Computed values

* TiPt6Sn (P4/mmm): isotropic Eliashberg theory in r2SCAN T_c (iso. Eliashberg, r2SCAN) 0.0 K
* Nb3C2Se (P63/mmc): isotropic Eliashberg theory in r2SCAN T_c (iso. Eliashberg, r2SCAN) 1.3 K
* LiAl2 (P63/mmc): isotropic Eliashberg theory in r2SCAN T_c (iso. Eliashberg, r2SCAN) 0.8 K
* Co3BeSi4 (R-3m): isotropic Eliashberg theory in r2SCAN T_c (iso. Eliashberg, r2SCAN) 0.3 K
* Hf6CO (P-31c): isotropic Eliashberg theory in r2SCAN T_c (iso. Eliashberg, r2SCAN) 0.0 K
* Tm5Pb3Ge (P63/mcm): isotropic Eliashberg theory in r2SCAN T_c (iso. Eliashberg, r2SCAN) 0.4 K
* Ra8Hg4Sn3Bi (Pm-3m): isotropic Eliashberg theory in r2SCAN T_c (iso. Eliashberg, r2SCAN) 0.0 K
* PdTe2 (Pnnm): isotropic Eliashberg theory in r2SCAN T_c (iso. Eliashberg, r2SCAN) 1.3 K [expt.: PdTe2 (C6, P-3m1): superconducting temperature = 1.69 K]